First-principles data

fluorinated bixbyite Y2O3(111) with a bridging fluorine density of 3.1 × 10¹⁴ cm⁻², surface Y atom (bonded to 4 O and 2 F; 1.0 Å below the surface's top heavy atom; one of 3 alike) / r2SCAN ΔSCF on r2SCAN+rVV10 geometries (remark: its lab check passed, but had no case like this; less sure for a transition metal in a compound) / Y 3d5/2 binding energy shift relative to the substrate peak: 0.75 eV / Y 3d5/2 XPS shift due to initial-state effects, measured from the substrate's own peak: 0.58 eV / Y 3d5/2 final-state shift vs. the substrate line: 0.17 eV